When V12GaGe3 [Pmmm] is calculated with r2SCAN, the average QTAIM atomic volume of V is 11.8 Å3, the average QTAIM atomic volume of Ga is 16.9 Å3 and the average QTAIM atomic volume of Ge is 18.2 Å3.